Computed values

Compound  System  Method  Remark  Result
amorphous GaZnO_x (Ga/Zn = 1/1)  Ga atom (bonded to 4 O; 3.82 Å from the defect) at an O vacancy holding one H (charge -1; as H on metal; the missing O was bonded to 1 Ga and 2 Zn; nearest metals Zn at 1.5 Å, Zn at 2.1 Å, Ga at 2.7 Å, Ga at 2.9 Å and Ga at 3.4 Å)  HSE06 on r²SCAN geometries  such values missed their lab check; a learned potential made the glass; metals trap two of the electrons  ⁷¹Ga QCC (C_Q) 15.0 MHz
Ruddlesden-Popper Sr₅Ti₄O₁₃ with 2 La and 2 Na substituting for Sr per 2 formula units  lowest-energy ordering found, zero-stress cell, space group P1, in-plane axes of the ideal RP cell labeled a ≤ b, single domain at 0 K under fixed strain  DFT (LDA)  the same calculation in r2SCAN+rVV10 missed its lab check; the cell is polar, so this may be a frozen ferroelectric's response  smallest eigenvalue of the static dielectric tensor 24.5; median eigenvalue of the static permittivity tensor ε_s 98.0; largest principal zero-frequency dielectric constant 114
MFM capacitor at 0 V (ferroelectric: tetragonal P4mm BaTiO₃ (001), both electrodes: Pt (001))  17 cation planes thick, ending in TiO2, fcc Pt strained to fit the film, abrupt single-domain model, with Hf in place of all the outermost cations at its top interface, polarized toward the top interface, reached by spontaneous reversal from the opposite polarity  LDA on r²SCAN+rVV10 geometries  not checked against measurements; a band edge may be pinned at the Fermi level  electric field across the film thickness (negative when opposing the polarisation) 0.2 MV/cm
CHCCHCC on Al/Co-terminated CoAl(110) in the presence of preadsorbed oxygen (6.6 × 10¹⁴ atoms/cm²)  cell cross-section 0.91 nm^2  RPBE//rev-vdW-DF2  the same calculation in rev-vdW-DF2 missed its lab check on clean surfaces; the layer rearranges into a higher form than its reference, and a lower one may exist  formation energy (reference species: CH₄(g), H₂(g)) 8.65 eV; adsorption energy difference from the bare surface (positive if weaker) 1.07 eV